Simulation summary

When the reaction O-H* + TiF4 → O-TiF3* + HF (first ligand exchange) on hydroxylated α-Al2O3 (0001) with a bridging OH density of 15.3 nm⁻² (in-plane supercell area of 1.37 nm²) is calculated with r²SCAN+rVV10 (remark: not checked against measurements), the E_ads before reaction (negative = bound) is -1.26 eV, the E_rxn (non-interacting reactants to non-interacting products) is -0.92 eV, the energy change on going from infinitely separated reactants to surface-bound products, before any desorb is -1.76 eV and the desorption energy of the gaseous byproduct is 0.84 eV. We ran LDA on rescaled PBEsol geometries on the [1-12] step on the (110) surface of cubic Rh [Fm-3m, no. 225] (no reconstruction, monolayer-high, from the (7 5 -1) vicinal surface with 6.5 Å wide terraces) (remark: rough, as it depends on the slab's thickness; such dipoles came out smaller than the few measured ones) and found that its step dipole per period along the edge (positive values lower the work function) is -0.017 D.